According to DFT (PBEsol), the band of the symmetric C-H stretch of CH3 bonded to Si (3 modes per cell) at the reacting site before the step O-SiMe3* + MgCp2 → O-Mg(C5H5)* + Si(C5H5)Me3 (earlier: SiMe3(NMe2) binds at O-H and loses NMe2 as HNMe2) on α-cristobalite SiO2(101) with 4.9 single silanols per nm² (1.6 nm² cell) (remark: not checked against measurements; rough, from few k-points) has an infrared intensity per cell, sum of the two in-plane polarizations of 6.9 km/mol.